compound & case & functional & remark & Ω_cell × rms hole–dopant matrix element M_kk′ for k and k′ 0.78 Å⁻¹ apart at 0.40 eV from the band edge [eV Å³] \\
\hline
Ge (Fd-3m) substitutionally doped with 1.4×10²¹ cm⁻³ In (3.12 at.%) & periodic array of neutral dopants, at the undoped r2SCAN lattice, no spin-orbit coupling, conduction band edge taken at L & DFT (r2SCAN) & not checked against measurements & 120 \\